HISS gives a manganese-on-vanadium substitution (12-fold site) in VLaOSe2 (space group No. 12) (substituted fraction x = 1/6) a cell spin magnetic moment of 14.49 Bohr magnetons and a maximum spin magnetic moment on a single atom of 3.949 Bohr magnetons.